Simulation summary

compound; space group; method; result
UK2O3S; Immm, No. 71; r²SCAN+SOC; "spin splitting of the valence band 0.00 meV; spin-splitting coefficient αVB 0.00 eV Å; conduction-band spin splitting 0.00 meV; linear spin-splitting coefficient of the conduction band 0.00 eV Å"
Rb3HS; P-1, No. 2; r²SCAN+rVV10; enthalpy of formation -0.79 eV/atom
Ru2Sr2Ge2C; C2/m, No. 12; r2SCAN; "bare Drude plasma energy 3.44 eV; minimum unscreened plasma energy over polarizations 2.17 eV; ħω of the lowest plasmon 13.01 eV; solar absorptance of an opaque sample 54 %; visible light transmittance of a 10 nm film 34 %; hyperbolic bandwidth 0.00 eV"
Sm4O4Se3; Amm2, No. 38; r2SCAN; "44 component of the elastic stiffness tensor in Voigt notation 50.0 GPa; 55 component of the elastic stiffness tensor in Voigt notation 8.1 GPa; 66 component of the elastic stiffness tensor in Voigt notation 55.6 GPa"
Sn2Au3Pd4; C2/m, No. 12; r2SCAN; enthalpy of formation -0.32 eV/atom
CaY3Co8P8; P4/mmm; r2SCAN; "nearest-neighbour bond length d(Co–P) 2.21 Å; nearest-neighbour bond length d(Y–P) 2.97 Å; nearest-neighbour bond length d(Ca–P) 2.98 Å"
Au3Sc3Sb4; I-43d, No. 220; r2SCAN; "E_above_hull 47 meV/atom; cohesive energy (E_coh) 3.94 eV/atom; ρ 9.01 g/cc; formation energy per atom including spin-orbit coupling -0.702 eV/atom"
MgTaB4; P6/mmm; r2SCAN; "absolute value of eQV_zz/h at the tantalum nucleus 606 MHz; highest nuclear quadrupole resonance frequency of tantalum 130 MHz; EFG tensor eigenvalue Vzz for B 0.68 ×10²¹ V/m²; electric field gradient asymmetry η at the boron nucleus 0.00; absolute value of eQV_zz/h at the boron nucleus 0.666 MHz; highest nuclear quadrupole resonance frequency of boron 0.333 MHz"
CoVTi; Amm2, No. 38; r2SCAN; "bare Drude plasma energy 1.76 eV; minimum unscreened plasma energy over polarizations 1.53 eV; ħω of the lowest plasmon 10.07 eV; solar absorptance of an opaque sample 37 %; visible light transmittance of a 10 nm film 15 %; hyperbolic bandwidth 0.00 eV"
C18H20N6O6; P-1, No. 2; r²SCAN+rVV10 shifted to the HSE06 gap; "refractive index n (λ → ∞) 1.77; high-frequency dielectric constant 3.14; real part of the complex refractive index at 589 nm 1.82; Δn (long-wavelength limit) 0.312; birefringence value (Δn) at λ = 589 nm 0.350; constringence 21"
ordered W0.75Mo0.25TeSe; P3m1, No. 156; r²SCAN+rVV10; "B/G 1.32; longitudinal wave velocity 3.23 km/s; transverse sound velocity 1.98 km/s; average elastic wave velocity vm 2.19 km/s; characteristic Debye temperature Θ 229 K; minimum lattice thermal conductivity κ_min 0.49 W/m-K"
PbTl2O4; Fd-3m, No. 227; r²SCAN shifted to the HSE06 gap; "α_dir(589 nm) 0.00 per μm; ideal solar cell efficiency for a 0.5 μm thick absorber with direct absorption only 15.3 %"